{"compound": "slab model of the tetragonal HfO2 (110) surface (P42/nmc, free-standing, 8 cation layers)", "system": "2 adsorbed H2O per face per 26 Å² surface unit cell, indices based on a 3.6 × 3.6 × 5.2 Å unit cell", "method": "HSE06 on r2SCAN+rVV10 geometries", "remark": "this method missed its lab check; it may have no barrier to the lower form; sensitive to the arrangement of H; only metastable; the k-mesh can miss a band edge", "bulk-referenced ionization potential (average of the two surfaces) [eV]": 6.66}
{"compound": "a free-standing (100) film of 6 cation layers cut from monoclinic (P21/c) Hf0.5Zr0.5O2", "system": "Hf and Zr in alternate planes, with 1 NH3 taken up on each face per 27 Å² cell", "method": "one-shot HSE06 on r2SCAN+rVV10 orbitals and geometries", "remark": "not checked against measurements; sensitive to the arrangement of H; the k-mesh can miss a band edge", "mean IE of the two faces [eV]": 6.24, "electron affinity χ (two-surface average) [eV]": 1.06, "theoretical Eg (counting any surface states) [eV]": 5.2}